Compound; Symmetry; System; Functional; Result
Ge2COS; Cc, #9; -0.75% biaxial strain in the (001) plane; PBE; "longest C bond length in the first coordination shell 1.893 angstrom; out-of-plane strain ε⊥ for the (001) orientation 0.128 %"
Ga3Al2BN6; P3m1, #156; -; r2SCAN; "mass density 4.849 g cm⁻³; average nearest-neighbor distance 1.825 angstrom; cell parameter a 3.072 angstrom; lattice constant c 15.00 angstrom; average nearest-neighbor distance at the 4-coordinate Ga site 1.918 angstrom"